Calculated properties

[r²SCAN] Ti16C5N3 [Cm]: elongation of the equilibrium crystal habit = 1.08, flatness of the Wulff construction = 1.01, Wulff-averaged surface energy = 2.323 J/m2, 5 nm particle formation energy = -0.749 eV per atom, Wulff crystal sphericity = 0.94